{"formula": "face-centered cubic Hf", "case": "neutral hydrogen interstitial (Hᵢ), 27-atom cell", "xc": "DFT (PBEsol)", "density of states within about 0.4 eV of the Fermi level [states/eV per atom]": 1.354}
{"formula": "WMoN2", "sg": "Pmm2", "xc": "DFT (PBE)", "density of states within about 0.4 eV of the Fermi level [states/eV per atom]": 0.543}
{"formula": "AgCu3Ni2Sn2", "sg": "Pm", "case": "neutral Sn vacancy (site 2 of 2), 32-atom cell", "xc": "DFT (PBEsol)", "density of states within about 0.4 eV of the Fermi level [states/eV per atom]": 0.467}
{"formula": "beta-MnO₂", "case": "neutral fluorine interstitial (Fᵢ), 24-atom cell", "xc": "DFT-LDA", "density of states within about 0.4 eV of the Fermi level [states/eV per atom]": 0.326, "net spin moment of the cell [μB]": 0.009, "largest spin moment on one atom [μB]": 2.686}
{"formula": "trigonal Si₃CGe₂", "sg": "No. 156", "case": "substitutional phosphorus on the germanium site (P_Ge) (site 2 of 2), 25% P", "xc": "r2SCAN meta-GGA", "density of states within about 0.4 eV of the Fermi level [states/eV per atom]": 0.238}
{"formula": "CdZrNi2In", "sg": "Cmmm", "xc": "DFT (PBE)", "density of states within about 0.4 eV of the Fermi level [states/eV per atom]": 0.616}
{"formula": "trigonal TiMoS₂Te₂", "sg": "No. 156", "xc": "PBE+D3(BJ)", "density of states within about 0.4 eV of the Fermi level [states/eV per atom]": 0.442}
{"formula": "monoclinic FePdSn₂Pb₂", "sg": "No. 5", "xc": "DFT (PBEsol)", "density of states within about 0.4 eV of the Fermi level [states/eV per atom]": 0.693, "spin polarisation near the Fermi level [%]": -33.70, "largest spin moment on one atom [μB]": 2.219, "energy of mixing from FePdPb4 and FePdSn4 in the I422 structure [meV/atom]": 23.81}
{"formula": "tetragonal HfZrC₂", "sg": "No. 123", "case": "neutral carbon vacancy defect (Vac_C) (next to 4 Hf and 2 Zr), 32-atom cell", "xc": "r2SCAN meta-GGA", "density of states within about 0.4 eV of the Fermi level [states/eV per atom]": 0.180}
{"formula": "trigonal TaVN₂", "sg": "No. 157", "xc": "DFT (PBE)", "density of states within about 0.4 eV of the Fermi level [states/eV per atom]": 0.224}
{"formula": "orthorhombic MnFePtNi", "sg": "No. 25", "xc": "DFT (PBE)", "density of states within about 0.4 eV of the Fermi level [states/eV per atom]": 0.956, "largest spin moment on one atom [μB]": 3.458}
{"formula": "tetragonal Ti₂HfCN₂", "sg": "No. 139", "xc": "PW91", "density of states within about 0.4 eV of the Fermi level [states/eV per atom]": 0.373}
{"formula": "Li2PtOsO6", "sg": "R-3", "xc": "LAK", "density of states within about 0.4 eV of the Fermi level [states/eV per atom]": 0.405}
{"formula": "tetragonal Mg₄P₂Se", "sg": "No. 123", "case": "substitutional antimony on the selenium site (Sb_Se), 1 in 4", "xc": "DFT (PBEsol)", "density of states within about 0.4 eV of the Fermi level [states/eV per atom]": 0.482}
{"formula": "GeSi7", "sg": "R3", "case": "In substituting for Ge, 1 in 4", "xc": "DFT-LDA", "density of states within about 0.4 eV of the Fermi level [states/eV per atom]": 0.154}
{"formula": "trigonal SnPtSSe₃", "sg": "No. 156", "case": "substitutional arsenic on the selenium site (As_Se) (site 1 of 3), 1 in 12", "xc": "PBE+rVV10L", "density of states within about 0.4 eV of the Fermi level [states/eV per atom]": 0.257}
{"formula": "hexagonal TaNbC₂", "sg": "No. 187", "case": "substitutional oxygen on the carbon site (O_C) (next to 3 Nb and 2 Ta), 1 in 16", "xc": "DFT (PBE)", "density of states within about 0.4 eV of the Fermi level [states/eV per atom]": 0.406}
{"formula": "TaSi4C5", "sg": "R3m", "case": "neutral C vacancy (site 2 of 5), 40-atom cell", "xc": "DFT (PBEsol)", "density of states within about 0.4 eV of the Fermi level [states/eV per atom]": 0.185}
{"formula": "monoclinic Ni₄GeSi₃", "sg": "No. 6", "xc": "DFT (PBE)", "density of states within about 0.4 eV of the Fermi level [states/eV per atom]": 0.281}
{"formula": "tetragonal AgO", "sg": "No. 131", "case": "substitutional nitrogen on the oxygen site (N_O), 1 in 16", "xc": "optB88-vdW", "density of states within about 0.4 eV of the Fermi level [states/eV per atom]": 0.474}
{"formula": "hexagonal TaMoS₂Se₂", "sg": "No. 187", "case": "substitutional phosphorus on the sulfur site (P_S), 1 in 8", "xc": "DFT-LDA", "density of states within about 0.4 eV of the Fermi level [states/eV per atom]": 0.415}
{"formula": "trigonal NbWSTe₃", "sg": "No. 156", "case": "substitutional arsenic on the tellurium site (As_Te) (site 3 of 3), 1 in 12", "xc": "rev-vdW-DF2", "density of states within about 0.4 eV of the Fermi level [states/eV per atom]": 0.525}
{"formula": "orthorhombic TiCrO₄", "sg": "No. 31", "xc": "DFT (PBEsol)", "density of states within about 0.4 eV of the Fermi level [states/eV per atom]": 0.195, "spin polarisation near the Fermi level [%]": 99.77, "largest spin moment on one atom [μB]": 1.633}
{"formula": "tetragonal Hf₂Ag", "sg": "No. 139", "case": "substitutional scandium on the hafnium site (Sc_Hf), 10% Sc", "xc": "DFT (PBEsol)", "density of states within about 0.4 eV of the Fermi level [states/eV per atom]": 0.499}